Simulation summary

Compound; Case; Theory; Remark; Segregation energy at the most stable site, relative to a substitutional site in bulk Ir (negative = favorable segregation) [eV]
Ru at the fcc Ir Σ9 (221)[11̄0] symmetric tilt GB; 0.89 nm² per solute atom; r2SCAN meta-GGA; this method missed its lab check; -0.06
manganese at the coincidence-lattice interface between Ir(111) and the N-terminated (0001̄) face of wurtzite-structure AlN; one solute per 0.77 nm² of interface, lattice-matched at 4:3 surface cells with a 30° twist, mismatch strain of 1% and 1% taken up by AlN; GGA-PBEsol; "not checked against measurements; an idealized interface, with no sites tried inside the AlN"; -0.21